Calculated properties

We ran r2SCAN+rVV10 on ordered Rb0.4Na0.6Br (C2/m) and found that its energy offset between the first and second valence bands is 0.09 eV.
We ran DFT-r2SCAN on SrAg2O2 (I4_1/amd) and found that its energy offset between the first and second valence bands is 0.00 eV.
When layered antiperovskite Na4OI2 is calculated with DFT-r2SCAN, the energy offset between the first and second valence bands is 0.00 eV.
We ran DFT-r2SCAN on Y3AsS6 (Cmc2_1) and found that its energy offset between the first and second valence bands is 0.22 eV.
When LiTcO2F4 (P-42_1m) is calculated with r2SCAN+rVV10, the energy offset between the first and second valence bands is 0.00 eV.
We ran DFT-r2SCAN on Li2NbS3 (P-1) and found that its energy offset between the first and second valence bands is 0.74 eV.
When C26H30N4O9 (C2) is calculated with r2SCAN+rVV10, the energy offset between the first and second valence bands is 0.01 eV.
We ran r2SCAN+rVV10 on BiCu2InSe4 (I-42m) and found that its energy offset between the first and second valence bands is 0.00 eV.
We ran r2SCAN+rVV10 on chlorobenzoic acid (P2_1) and found that its energy offset between the first and second valence bands is 0.00 eV.
We ran DFT-r2SCAN on InGaN2 (I-42d) and found that its energy offset between the first and second valence bands is 0.00 eV.
When 4H-carborundum is calculated with DFT-r2SCAN, the energy offset between the first and second valence bands is 0.00 eV.
We ran r2SCAN+rVV10 on K2CeSc2Se6 (C2/m) and found that its energy offset between the first and second valence bands is 0.00 eV.
We ran DFT-r2SCAN on NaSbP2S6 (P21) and found that its energy offset between the first and second valence bands is 0.09 eV.
When C22H27Cl2NPb (C2) is calculated with r2SCAN+rVV10, the energy offset between the first and second valence bands is 0.00 eV.
We ran DFT-r2SCAN on Rb2Zn3GeP4 (C222) and found that its energy offset between the first and second valence bands is 0.00 eV.
When Pr3AsS5Cl2 (Cc) is calculated with DFT-r2SCAN, the energy offset between the first and second valence bands is 0.00 eV.
We ran r2SCAN+rVV10 on K3Ag3As2 (R-3m) and found that its energy offset between the first and second valence bands is 0.00 eV.
We ran r2SCAN+rVV10 on RbLiHgBr4 (P2_1/m) and found that its energy offset between the first and second valence bands is 0.00 eV.
When Bi2TeSe2 (Immm) is calculated with r2SCAN+rVV10, the energy offset between the first and second valence bands is 0.79 eV.
When BaSrCaWO6 (F-43m) is calculated with DFT-r2SCAN, the energy offset between the first and second valence bands is 0.00 eV.
We ran r2SCAN+rVV10 on Rb2(N3)I (P4/mbm) and found that its energy offset between the first and second valence bands is 0.00 eV.
We ran r2SCAN+rVV10 on C15H16N2O2 (P-1) and found that its energy offset between the first and second valence bands is 0.06 eV.
We ran r2SCAN+rVV10 on C8H8Cl2N2 (P2_1/c) and found that its energy offset between the first and second valence bands is 0.00 eV.
We ran DFT-r2SCAN on Na2MgGeSe4 (I-42m) and found that its energy offset between the first and second valence bands is 0.20 eV.
When LaBiO3 (R-3) is calculated with DFT-r2SCAN, the energy offset between the first and second valence bands is 0.17 eV.
We ran DFT-r2SCAN on Na3Si3N5 (P-1) and found that its energy offset between the first and second valence bands is 0.18 eV.
When ThH2I2 (R-3m) is calculated with r2SCAN+rVV10, the energy offset between the first and second valence bands is 0.00 eV.
We ran r2SCAN+rVV10 on C13H11BrO2 (P2_1) and found that its energy offset between the first and second valence bands is 0.03 eV.
We ran DFT-r2SCAN on BeCN2 (I-4m2) and found that its energy offset between the first and second valence bands is 0.00 eV.
We ran DFT-r2SCAN on Ag3ClF2 (Pmmn) and found that its energy offset between the first and second valence bands is 0.00 eV.
When Ba2Bi2O2Te3 (C2/m) is calculated with r2SCAN+rVV10, the energy offset between the first and second valence bands is 0.44 eV.
We ran DFT-r2SCAN on KNa2NpO5 (Immm) and found that its energy offset between the first and second valence bands is 0.10 eV.